First-principles data

AsNb6P7Ta2 (Pm, monoclinic), V_P⁰ defect (site 1 of 7), 32-atom cell, from the pure elements by PBEsol -> ΔEf 4.42 eV
ordered Mg0.6Hg0.4Se (I-4m2, tetragonal), P_Se defect (next to 4 Hg), 1 in 25 by rVV10 (remark: doubtful: it includes the strain energy of another functional's geometry) -> ΔE_sub 1.24 eV